First-principles data

compound, case, functional, remark, distance from O to Al (the nearest Al) [Å], distance from O to Sb (the nearest Sb) [Å], distance from O to Sb (the 2nd nearest Sb) [Å], distance from O to Al (the 2nd to 3rd nearest Al) [Å]
B3 aluminium antimonide, "oxygen interstitial defect (O_i), electrically neutral", PBEsol, "from a small supercell, whose images affect the defect strongly", 1.71, 1.96, 3.16, 3.35